Simulation summary

D019 MgCd3(0001) surface by r2SCAN+rVV10 -> work function 4.13 eV